Calculated properties

Crystal  System  Functional  Remark  Result
the reaction CH3C(O)CCHC(CCH)CH(CH)CH2* → CH3C(O)CCHC(CCH)CH(C)CH2* + H* on Ru(10-15)  -  harmonic transition-state theory on rev-vdW-DF2  this method missed its lab check on barriers  log10 of the forward rate constant in s⁻¹ at 200 °C 9.9; log10 of the forward rate constant in s⁻¹ at 300 °C 10.6; log10 of the forward rate constant in s⁻¹ at 400 °C 11.0; log₁₀(k_−1/s⁻¹), reverse step, per site with θ = 1 for each reacting adsorbate, T = 300 °C 8.0
breakdown of CH3C already adsorbed on molybdenum (111) into CH3* and adsorbed C  -  harmonic transition-state theory on RPBE//rev-vdW-DF2  -  log10 of the forward rate constant in s⁻¹ at 200 °C 3.5; log10 of the forward rate constant in s⁻¹ at 300 °C 5.2; log10 of the forward rate constant in s⁻¹ at 400 °C 6.5; log₁₀(k_−1/s⁻¹), reverse step, per site with θ = 1 for each reacting adsorbate, T = 300 °C 4.8
reaction ring-C6* → chain-C6* on Ru/Si-terminated CsCl-type RuSi(110)  chain-C6: a chain of bare carbon atoms, ring-C6: a ring of bare carbon atoms  harmonic transition-state theory on rev-vdW-DF2  this method missed its lab check on barriers; the surface itself rearranges  log10 of the forward rate constant in s⁻¹ at 200 °C -2.5; log10 of the forward rate constant in s⁻¹ at 300 °C 0.3; log10 of the forward rate constant in s⁻¹ at 400 °C 2.3
SiF3I* → SiF2I* + F* on the Si-terminated C54-TiSi2(111) surface  -  harmonic transition-state theory on rev-vdW-DF2  this method missed its lab check on barriers; a lower path, on which other bonds change too, may exist; only an estimate, as no saddle converged  log10 of the forward rate constant in s⁻¹ at 200 °C 3.9; log10 of the forward rate constant in s⁻¹ at 300 °C 5.4; log10 of the forward rate constant in s⁻¹ at 400 °C 6.3; log₁₀(k_−1/s⁻¹), reverse step, per site with θ = 1 for each reacting adsorbate, T = 300 °C 1.7; log₁₀ of the surface reaction probability per collision from the gas phase at 300 °C -8.4
SiH3Cl* → SiH2Cl* + H* on the Ni/Si-terminated NiSi(010) surface (lattice parameters b < a < c)  -  harmonic transition-state theory on rev-vdW-DF2  this method missed its lab check on barriers  log10 of the forward rate constant in s⁻¹ at 200 °C 12.3; log10 of the forward rate constant in s⁻¹ at 300 °C 12.5; log10 of the forward rate constant in s⁻¹ at 400 °C 12.6; log₁₀(k_−1/s⁻¹), reverse step, per site with θ = 1 for each reacting adsorbate, T = 300 °C 7.6; log₁₀ of the surface reaction probability per collision from the gas phase at 300 °C 0.0
ligand dissociation step Al(N(CH3)2)(CH3)2_ads → Al(CH3)2_ads + N(CH3)2_ads on the Al-terminated Al3Ta(110) slab  -  harmonic transition-state theory on RPBE//rev-vdW-DF2  -  log10 of the forward rate constant in s⁻¹ at 200 °C 5.6; log10 of the forward rate constant in s⁻¹ at 300 °C 7.0; log10 of the forward rate constant in s⁻¹ at 400 °C 8.0; log₁₀(k_−1/s⁻¹), reverse step, per site with θ = 1 for each reacting adsorbate, T = 300 °C 7.0; log₁₀ of the surface reaction probability per collision from the gas phase at 300 °C -7.3
CH2CHCHCH2* → CH2CHCCH2* + H* on Rh(111)  -  harmonic transition-state theory on optB88-vdW//rev-vdW-DF2  the same calculation in rev-vdW-DF2 missed its lab check on barriers  log10 of the forward rate constant in s⁻¹ at 200 °C 8.7; log10 of the forward rate constant in s⁻¹ at 300 °C 9.5; log10 of the forward rate constant in s⁻¹ at 400 °C 10.0; log₁₀(k_−1/s⁻¹), reverse step, per site with θ = 1 for each reacting adsorbate, T = 300 °C 8.8; log₁₀ of the surface reaction probability per collision from the gas phase at 300 °C 0.0
reaction acac* → CH3C(CH)O* + CH3CO* on Ir(211)  acac: acetylacetonate  harmonic transition-state theory on RPBE//rev-vdW-DF2  -  log10 of the forward rate constant in s⁻¹ at 200 °C 6.5; log10 of the forward rate constant in s⁻¹ at 300 °C 7.6; log10 of the forward rate constant in s⁻¹ at 400 °C 8.5; log₁₀(k_−1/s⁻¹), reverse step, per site with θ = 1 for each reacting adsorbate, T = 300 °C -0.1
the reaction cyclo[CH2CH2CH2CH2CH2CH]* → cyclo[CH2CH2CH2CH2CHCH]* + H* on W(110)  -  harmonic transition-state theory on optB88-vdW//rev-vdW-DF2  the same calculation in rev-vdW-DF2 missed its lab check on barriers  log10 of the forward rate constant in s⁻¹ at 200 °C 10.2; log10 of the forward rate constant in s⁻¹ at 300 °C 10.7; log10 of the forward rate constant in s⁻¹ at 400 °C 11.0; log₁₀(k_−1/s⁻¹), reverse step, per site with θ = 1 for each reacting adsorbate, T = 300 °C 3.7
reaction Ti(CH3CH(CH3)O)2(NH3)* → Ti(CH3CH(CH3)O)2(NH2)* + H* on N/Ti-terminated TiN(100)  -  harmonic transition-state theory on RPBE//rev-vdW-DF2  the barrier may be too low, as DFT didn't follow the whole path  log10 of the forward rate constant in s⁻¹ at 200 °C 7.5; log10 of the forward rate constant in s⁻¹ at 300 °C 8.3; log10 of the forward rate constant in s⁻¹ at 400 °C 8.8; log₁₀(k_−1/s⁻¹), reverse step, per site with θ = 1 for each reacting adsorbate, T = 300 °C 5.9
the reaction Ta(CH3)2(NH2)Cl2* + H* → Ta(CH3)(NH2)Cl2* + CH4* on N-terminated ε-TaN(10-11)  -  harmonic transition-state theory on rev-vdW-DF2  this method missed its lab check on barriers  base-10 logarithm of the per-site forward rate constant in s⁻¹ at 200 °C and unit coverages -1.5; base-10 logarithm of the per-site forward rate constant in s⁻¹ at 300 °C and unit coverages 1.1; base-10 logarithm of the per-site forward rate constant in s⁻¹ at 400 °C and unit coverages 2.9; log₁₀(k_−1/s⁻¹), reverse step, per site with θ = 1 for each reacting adsorbate, T = 300 °C -1.7
cleavage of Si2H6* into 2 SiH3* on Si-terminated WSi2(112) in its tetragonal phase  -  harmonic transition-state theory on r²SCAN+rVV10//rev-vdW-DF2  the same calculation in rev-vdW-DF2 missed its lab check on barriers  log10 of the forward rate constant in s⁻¹ at 200 °C 7.0; log10 of the forward rate constant in s⁻¹ at 300 °C 7.9; log10 of the forward rate constant in s⁻¹ at 400 °C 8.5; log₁₀(k_−1/s⁻¹), reverse step, per site with θ = 1 for each reacting adsorbate, T = 300 °C -5.6; log₁₀ of the surface reaction probability per collision from the gas phase at 300 °C -4.2
reaction AlH3(N(CH3)3)* → AlH2(N(CH3)3)* + H* on Al-terminated RuAl(100) precovered with 22.3 Ru per nm²  surface cell area 1.07 nm²  harmonic transition-state theory on optB88-vdW//rev-vdW-DF2  the same calculation in rev-vdW-DF2 missed its lab check on clean surfaces' barriers; a bond is so stretched that an adsorbate may be little more than its pieces; the program warned about an electronic state; a pose with a barely broken bond is lower; an adsorbed state may be short-lived; it may split as it lands; the layer is metastable; may be too fast, as any rise to the separated fragments isn't counted  log10 of the forward rate constant in s⁻¹ at 200 °C 12.1; log10 of the forward rate constant in s⁻¹ at 300 °C 12.3; log10 of the forward rate constant in s⁻¹ at 400 °C 12.5
the reaction Al(C2H5)F2* → AlF2* + C2H5* on Al/Rh-terminated RhAl(110)  -  harmonic transition-state theory on RPBE//rev-vdW-DF2  -  log10 of the forward rate constant in s⁻¹ at 200 °C 1.7; log10 of the forward rate constant in s⁻¹ at 300 °C 3.5; log10 of the forward rate constant in s⁻¹ at 400 °C 4.8; log₁₀(k_−1/s⁻¹), reverse step, per site with θ = 1 for each reacting adsorbate, T = 300 °C 4.5; log₁₀ of the surface reaction probability per collision from the gas phase at 300 °C -5.5
reaction TiHCpCl2* → TiCpCl2* + H* on Al-terminated γ-TiAl(110)  -  harmonic transition-state theory on rev-vdW-DF2  this method missed its lab check on barriers; no saddle was found on the path  log10 of the forward rate constant in s⁻¹ at 200 °C 13.0; log10 of the forward rate constant in s⁻¹ at 300 °C 13.1; log10 of the forward rate constant in s⁻¹ at 400 °C 13.1; log₁₀(k_−1/s⁻¹), reverse step, per site with θ = 1 for each reacting adsorbate, T = 300 °C 10.9
dissociation of adsorbed CH3CH(C)CH3 into adsorbed CH3C(C)CH3 and H on the Al/Ni-terminated NiAl(110) surface  -  harmonic transition-state theory on optB88-vdW//rev-vdW-DF2  the same calculation in rev-vdW-DF2 missed its lab check on barriers  log10 of the forward rate constant in s⁻¹ at 200 °C 5.5; log10 of the forward rate constant in s⁻¹ at 300 °C 6.9; log10 of the forward rate constant in s⁻¹ at 400 °C 7.9; log₁₀(k_−1/s⁻¹), reverse step, per site with θ = 1 for each reacting adsorbate, T = 300 °C 5.9
reaction of adsorbed SiH4 with adsorbed Br to form adsorbed SiH3 and adsorbed HBr on the Si-terminated (10-12) facet of NbSi2  -  harmonic transition-state theory on rev-vdW-DF2  this method missed its lab check on barriers; the surface itself rearranges; a lower path, on which other bonds change too, may exist; only an estimate, as no saddle converged  base-10 logarithm of the per-site forward rate constant in s⁻¹ at 200 °C and unit coverages -5.3; base-10 logarithm of the per-site forward rate constant in s⁻¹ at 300 °C and unit coverages -2.0; base-10 logarithm of the per-site forward rate constant in s⁻¹ at 400 °C and unit coverages 0.4; log₁₀(k_−1/s⁻¹), reverse step, per site with θ = 1 for each reacting adsorbate, T = 300 °C 7.6
Ni(CH2CHCH2)2(a) → Ni(CH2CHCH2)(a) + CH2CHCH2(a) on the nickel (111) surface  -  harmonic transition-state theory on rev-vdW-DF2  this method missed its lab check on barriers; close to its periodic image, so may depend on the cell's size; it probably has a faster way to split; DFT didn't follow the whole path  log10 of the forward rate constant in s⁻¹ at 200 °C 9.3; log10 of the forward rate constant in s⁻¹ at 300 °C 10.0; log10 of the forward rate constant in s⁻¹ at 400 °C 10.5; log₁₀(k_−1/s⁻¹), reverse step, per site with θ = 1 for each reacting adsorbate, T = 300 °C 7.5; log₁₀ of the surface reaction probability per collision from the gas phase at 300 °C 0.0
dissociation of adsorbed SiH3CH3 into adsorbed SiH2CH3 and H on the Co/Si-terminated CoSi(100) surface  -  harmonic transition-state theory on rev-vdW-DF2  this method missed its lab check on barriers; it probably has a faster way to split  log10 of the forward rate constant in s⁻¹ at 200 °C 11.6; log10 of the forward rate constant in s⁻¹ at 300 °C 11.9; log10 of the forward rate constant in s⁻¹ at 400 °C 12.1; log₁₀(k_−1/s⁻¹), reverse step, per site with θ = 1 for each reacting adsorbate, T = 300 °C 9.3; log₁₀ of the surface reaction probability per collision from the gas phase at 300 °C 0.0
dissociation of adsorbed SiBr2Cl2 into SiBrCl2* and Br* on Si-terminated t-MoSi2(112) (tetragonal)  -  harmonic transition-state theory on r²SCAN+rVV10//rev-vdW-DF2  the same calculation in rev-vdW-DF2 missed its lab check on barriers  log10 of the forward rate constant in s⁻¹ at 200 °C 6.8; log10 of the forward rate constant in s⁻¹ at 300 °C 7.8; log10 of the forward rate constant in s⁻¹ at 400 °C 8.5; log₁₀(k_−1/s⁻¹), reverse step, per site with θ = 1 for each reacting adsorbate, T = 300 °C -6.9; log₁₀ of the surface reaction probability per collision from the gas phase at 300 °C -5.1
N2O* → NO* + N* on Cu(111)  -  harmonic transition-state theory on rev-vdW-DF2  this method missed its lab check on barriers  log10 of the forward rate constant in s⁻¹ at 200 °C -3.2; log10 of the forward rate constant in s⁻¹ at 300 °C -0.8; log10 of the forward rate constant in s⁻¹ at 400 °C 0.9; log₁₀(k_−1/s⁻¹), reverse step, per site with θ = 1 for each reacting adsorbate, T = 300 °C 8.6; log₁₀ of the surface reaction probability per collision from the gas phase at 300 °C -13.7
the reaction CH2C(CH2)NH* → CH2C(CH2)N* + H* on Si-terminated NiSi2(111)  -  harmonic transition-state theory on r²SCAN+rVV10//rev-vdW-DF2  the same calculation in rev-vdW-DF2 missed its lab check on barriers  log10 of the forward rate constant in s⁻¹ at 200 °C -0.2; log10 of the forward rate constant in s⁻¹ at 300 °C 2.2; log10 of the forward rate constant in s⁻¹ at 400 °C 3.8; log₁₀(k_−1/s⁻¹), reverse step, per site with θ = 1 for each reacting adsorbate, T = 300 °C 4.0
transfer of one hydrogen atom from adsorbed CH3CC to the Mo/N-terminated β-Mo2N(001) surface to leave adsorbed CH2CC  -  harmonic transition-state theory on optB88-vdW//rev-vdW-DF2  the same calculation in rev-vdW-DF2 missed its lab check on barriers  log10 of the forward rate constant in s⁻¹ at 200 °C 8.6; log10 of the forward rate constant in s⁻¹ at 300 °C 9.2; log10 of the forward rate constant in s⁻¹ at 400 °C 9.6
the reaction CH2C* → CH2* + C* on Al/Sc-terminated Al3Sc(111)  -  harmonic transition-state theory on r²SCAN+rVV10//rev-vdW-DF2  the same calculation in rev-vdW-DF2 missed its lab check on barriers  log10 of the forward rate constant in s⁻¹ at 200 °C -3.8; log10 of the forward rate constant in s⁻¹ at 300 °C -0.8; log10 of the forward rate constant in s⁻¹ at 400 °C 1.3
the reaction Mo((CH3)3CN)(N(CH3)2)2* → Mo(N(CH3)2)2* + (CH3)3CN* on Si-terminated Mo3Si(110)  -  harmonic transition-state theory on r²SCAN+rVV10//rev-vdW-DF2  the same calculation in rev-vdW-DF2 missed its lab check on barriers  log10 of the forward rate constant in s⁻¹ at 200 °C 4.6; log10 of the forward rate constant in s⁻¹ at 300 °C 6.1; log10 of the forward rate constant in s⁻¹ at 400 °C 7.1; log₁₀(k_−1/s⁻¹), reverse step, per site with θ = 1 for each reacting adsorbate, T = 300 °C 0.0